Simulation summary

crystal & symmetry & case & functional & result \\
\hline
tetragonal HfZrSi₂O₈ & I4̄m2 & +6.75% shear, axes [110] and [001] & PET-OMat-S+D3(BJ) (machine-learned potential) & energy relative to the unstrained structure 16.60 meV/atom; τ 7.173 GPa \\
2H-SiC & P63mc & +2% biaxial strain in the (0001) plane & PET-OMAD-S (machine-learned potential) & energy relative to the unstrained structure 14.95 meV/atom; average in-plane stress (tensile positive) 11.04 GPa \\